DFT results

Within r2SCANh, sulvanite-type Cu₃TaS₄ is found to have a net moment of 0.00 μB per atom. ordered GeTe₀.₅S₀.₅ in No. 26 was studied in PBE, where its net moment equals 0.00 μB per atom.